crystal  space group  system  functional  remark  result
ScMo2Al3In  Fmm2  -  MACE-MPA-0 (machine-learned potential)  -  arithmetic mean of the Voigt and Reuss shear moduli 60.24 GPa; isotropic Young's modulus in the Voigt–Reuss–Hill (VRH) scheme 155.4 GPa; maximum zone-centre vibrational frequency of the computational cell 286.9 cm-1; alloy formation enthalpy from the I4/mmm parent compounds ScMo2Al4 and ScMo2In4 15.61 meV/atom; polycrystalline Poisson's ratio ν (Hill average) 0.290; longitudinal wave speed c_L in a polycrystal 5.912 km s⁻¹
SrSnZnSb2  Cmc21  -  MACE-MPA-0 (machine-learned potential)  -  θ_D from elastic constants 184.8 K
La2MnZnN  P4/mmm  neutral antisite zinc on the lanthanum sublattice (Zn_La), 30-atom supercell  r2SCAN  -  largest displacement of a host atom 0.448 Å
ordered FeAsSb0.25P0.75  Cm  -  MS0  -  E_f -0.31 eV atom⁻¹
Co3Ni2  R-3m  (10-11) surface, slab thickness = 8.5 Å  N12  doubtful: it includes the strain energy of another functional's geometry  surface energy per unit area 2.65 J/m²
K2NbCl6  P-3m1  (0001) surface, 11.3 Å film  PBEsol+DMFT  -  largest paramagnetic-state d-shell local moment at long times 0.917 μ_B; maximum instantaneous local moment of a d shell 1.594 μ_B
FePd2Ni5  I4/mmm  (100) surface, slab thickness = 9.1 Å  HSE12s  -  total magnetic moment per atom 1.08 μB per atom
KBPO4F  Cc  neutral P vacancy, 48-atom cell, from the pure elements  r²SCAN+D4  doubtful: it includes the strain energy of another functional's geometry  defect formation energy 12.33 eV
ordered Ga0.5Al0.5Sb  C222  neutral antisite gallium on the aluminum sublattice (Ga_Al) (site 2 of 2), 24-atom cell, chemical potentials of the pure elements  MACE-MPA-0+D3(BJ) (machine-learned potential)  -  defect formation energy -0.05 eV
karrooite (MgTi2O5)  Cmcm  gallium dopant on a magnesium site (Ga_Mg), x_Ga = 16.7%  r2SCAN  -  length of lattice vector a 3.727 Å; lattice parameter b 9.718 Å; c-axis length 10.04 Å; ⟨d⟩ from the doped site to its 6 NNs 2.030 Å; volumetric strain based on volume per atom 0.100 %
Ga4N2PAs  Cm  (010) surface, 5.3 Å film  MACE-MPA-0 (machine-learned potential)  -  surface energy per unit area 0.45 J/m²
ordered ZrIn0.5Al0.5  P4/mmm  (110) surface, slab thickness = 8.6 Å  PET-OMAD-S (machine-learned potential)  -  surface energy per unit area 1.51 J/m²
Ca3Mg4Sc  P4/mmm  europium dopant on a calcium site (Eu_Ca) (next to 5 Ca, 8 Mg and 1 Sc), 1 out of 12  PBEsol  -  energy of substitution -0.02 eV
Mg3Cd2BeS3Te3  Cm  -  HSE06  -  onset energy of strong light absorption (abs. coeff. 10/μm) 3.928 eV; power reflection coefficient at 589 nm 17.42 %; 589 nm refractive index 2.433; optical extinction coefficient at a wavelength of 589 nm 0.000; 193 nm refractive index 2.401; optical extinction coefficient at a wavelength of 193 nm 1.890
VRh2Ga  I4/mmm  -  SOGGA  -  density of electronic states g(E) within roughly 0.2 eV on either side of the Fermi level 0.901 states/eV per atom; mean Fermi velocity ⟨v_F⟩ 2.398 10⁵ m/s; degree of spin polarisation around E_F 44.40 %; highest spin moment of any atom 0.358 μ_B
Y3Sc2AlPN5  P1  middle one of the dopant pairs  HSE06  doubtful: it includes the strain energy of another functional's geometry  energy of the pair relative to the two isolated defects 0.210 eV
CuAuSn  F-43m  -  LDA  -  density of electronic states g(E) within roughly 0.4 eV on either side of the Fermi level 0.353 states/eV per atom
C40 TaGe2  -  (11-20) surface, slab thickness = 6.6 Å  r2SCAN  -  mean NN distance 2.619 Å; film thickness (nucleus to nucleus) 5.100 Å; smallest interatomic separation 2.593 Å
LaNiAuSn2  Cmme  arsenic dopant on a tin site (As_Sn) (5-fold site), 1 out of 12  r2SCAN  -  density of electronic states g(E) within roughly 0.4 eV on either side of the Fermi level 0.397 states/eV per atom
Fe4Co3PtNi2  P4mm  -  MACE-MPA-0 (machine-learned potential)  -  elastic modulus C44 126.9 GPa; polycrystalline Poisson's ratio ν (Hill average) 0.343; longitudinal wave speed c_L in a polycrystal 5.347 km s⁻¹; transverse acoustic velocity v_T in polycrystalline form 2.614 km s⁻¹; θ_D from elastic constants 381.2 K
BaBi2O6  P-31m  (10-11) surface, 14.8 Å film  LDA  -  electron affinity 5.84 eV
HCuOF  P2_1/c  -  PBEsol  -  computed electronic gap between occupied and empty levels 0.546 eV
ZnTiO3  P-1  (100) surface, slab thickness = 9.9 Å  r²SCAN+D3(BJ)  -  E_vac − E_VBM 6.83 eV
Mg4IrRhGe2  P-6m2  (11-20) surface, slab thickness = 8.5 Å  r2SCAN  -  mean NN distance 2.590 Å; film thickness (nucleus to nucleus) 6.746 Å; smallest interatomic separation 2.336 Å